{"formula": "rhombohedral In2CdSiO6", "sg": "R-3", "xc": "GGA-PBEsol", "ε(0)": 14.8}
{"formula": "β-tellurium trioxide", "xc": "r2SCAN+D3(BJ)", "ε(0)": 12.5}
{"formula": "MgB2C2", "sg": "Pnnm", "case": "+3.6% shear strain between [010] and [001]", "xc": "GGA-PBEsol", "ε(0)": 13.2}
{"formula": "CsKS", "sg": "R-3m", "case": "on the lattice of CsKSe", "xc": "r²SCAN", "ε(0)": 7.6}
{"formula": "monoclinic Al2Ag2Se3Te", "sg": "C2", "xc": "GGA-PBEsol", "remark": "doubtful", "ε(0)": 10.1}
{"formula": "tetragonal CuSrTeF", "sg": "P4/nmm", "case": "ε_[100] = -2.4%, uniaxial", "xc": "r²SCAN", "ε(0)": 12.0}
{"formula": "tetragonal Li2RbKTe2", "sg": "P4mm", "xc": "GGA-PBEsol", "ε(0)": 8.6}
{"formula": "zinc-blende ZnSe", "xc": "LDA", "remark": "doubtful", "ε(0)": 10.1, "measured": "static permittivity = 9.1 (unclamped)"}
{"formula": "monoclinic mercury(II) molybdate", "sg": "C2/c", "case": "biaxially strained by -2.4% in the (100) plane", "xc": "GGA-PBEsol", "ε(0)": 13.6}
{"formula": "LiTaF6", "sg": "Fm-3m", "xc": "r²SCAN", "ε(0)": 5.5}
{"formula": "monoclinic calcium hexafluorozirconate", "sg": "C2/m", "case": "lattice fixed to that of CaTiF6", "xc": "GGA-PBEsol", "ε(0)": 6.3}
{"formula": "orthorhombic silicon dioxide", "sg": "Ibam", "xc": "r2SCAN+D3(BJ)", "ε(0)": 4.5, "measured": "SiO2 (amorphous, fused quartz): static permittivity = 3.9 (at 1 MHz)"}
{"formula": "beta-beryllia", "case": "ε_[100] = +1.5%, uniaxial", "xc": "r²SCAN", "ε(0)": 6.8, "measured": "unstrained BeO (P63mc): static permittivity = 6.8 (ceramic, at 1 MHz)"}
{"formula": "Ca4TiSiO8", "sg": "Cmmm", "xc": "GGA-PBEsol", "ε(0)": 27.4}
{"formula": "rhombohedral AlScPAs", "sg": "R3m", "case": "biaxially strained by -1% in the (11-20) plane", "xc": "r²SCAN", "ε(0)": 11.3}
{"formula": "triclinic CsSiS3", "sg": "P-1", "case": "ε_[100] = -1.5%, uniaxial", "xc": "GGA-PBEsol", "ε(0)": 8.3}
{"formula": "triclinic TiCu2BaS3Se", "sg": "P1", "xc": "GGA-PBEsol", "remark": "doubtful", "ε(0)": 13.5}
{"formula": "monoclinic TiLa2MgO6", "sg": "C2/m", "xc": "r²SCAN", "ε(0)": 35.2, "measured": "La(Mg0.5Ti0.5)O3 (alloy, P21/c): static permittivity = 29 (ceramic, at microwave frequency)"}
{"formula": "cubic Cu6AsN", "sg": "Fm-3m", "xc": "r²SCAN", "remark": "doubtful", "ε(0)": 9.5}
{"formula": "tetragonal PdCs2H4", "sg": "P4_2/mnm", "case": "ε_[001] = +3.6%, uniaxial", "xc": "r²SCAN", "ε(0)": 5.8}
{"formula": "Cu3Sc2AlO6", "sg": "C2/m", "xc": "GGA-PBEsol", "ε(0)": 12.5}
{"formula": "trigonal Ga2BP3", "sg": "P3m1", "xc": "GGA-PBEsol", "remark": "doubtful", "ε(0)": 12.0}
{"formula": "tetragonal ZrHfGe2O8", "sg": "I-4m2", "xc": "r2SCAN+D3(BJ)-ATM", "ε(0)": 13.9}
{"formula": "tetragonal Ta2SrK2O7", "sg": "I4/mmm", "case": "6 GPa", "xc": "GGA-PBEsol", "ε(0)": 35.5}
{"formula": "tetragonal Au2BaO4", "sg": "I4_1/a", "case": "ε_[001] = +2.4%, uniaxial", "xc": "r²SCAN", "ε(0)": 10.4}
{"formula": "orthorhombic strontium stannate", "sg": "Imma", "xc": "r2SCAN+D3(BJ)-ATM", "ε(0)": 16.6, "measured": "SrSnO3 (perovskite, Pnma): static permittivity = 18 (ceramic, 293 K, at 1 MHz)"}
{"formula": "orthorhombic PdK2Se2", "sg": "Immm", "xc": "r2SCAN+D3(BJ)", "ε(0)": 9.0}
{"formula": "hexagonal CaSrNI", "sg": "P6_3mc", "xc": "r2SCAN+D4", "ε(0)": 13.8}
{"formula": "monoclinic Zn4MgSe3Te2", "sg": "Cm", "xc": "r²SCAN", "ε(0)": 9.4}
{"formula": "PbZn3TeSSe2", "sg": "Cm", "xc": "r²SCAN", "ε(0)": 13.1}
{"formula": "α-VBiPbO5", "case": "5 GPa", "xc": "GGA-PBEsol", "ε(0)": 34.5}
{"formula": "triclinic Au2HPS4", "sg": "P1", "xc": "GGA-PBEsol", "ε(0)": 7.7}